Computed values

## Pt2S2SeTe (space group Pm), shear strain of +1.5% between the [010] and [100] directions
rVV10 results
remark: without LO-TO splitting
maximum zone-center phonon frequency (no LO-TO splitting): 278 cm⁻¹

## magnesium hexafluorogermanate (space group Fm-3m)
r2SCAN results
low-frequency dielectric constant: 4

## Cu2GaIr (space group P4/mmm)
MS-B86bl results
electronic density of states near the Fermi level (within about 0.2 eV): 0.310 states/eV per atom
⟨vF⟩: 5.982 10⁵ m/s

## GaIn3N7Sc3 (space group R3m)
r2SCAN results
average volume per atom: 12 Å³/atom